DFT results

Calculations on Al diffusion along the Σ19 (331)[1-10] symmetric tilt grain boundary in fcc Cu with RPBE (remark: the same calculation in r2SCAN missed its lab check) yield a diffusion barrier of the Al_CuV_Cu pair along [1-10] of 0.38 eV, a diffusion barrier of the Al_CuV_Cu pair along [11-6] of 0.44 eV, an Em^[1-10] (Al interstitial/interstitialcy) of 0.40 eV and an Em^[11-6] (Al interstitial/interstitialcy) of 0.53 eV.